Calculated properties

β-Zn$_2$V$_2$O$_7$ (C2/m, #12), +3.6% shear deformation between [010] and [100] by HSE06 (remark: doubtful: the cells may differ in a second way, such as a distortion that only some of them made, so their differences needn't come from the stated change) → m$_e$* 1.48 m_e
Ag$_2$CdSiSe$_3$Te (Cm, #8), pressurized to 1 GPa by PBEsol (remark: doubtful: the gap is so narrow that the bands may be inverted) → m$_e$* 0.07 m_e
C$_3$H$_6$O (P2$_1$/c, #14) by LDA → m$_e$* 3.05 m_e
Se (C2/c, #15), biaxial ε$_∥$ = -0.5%, (001) plane by rev-vdW-DF2 → m$_e$* 0.61 m_e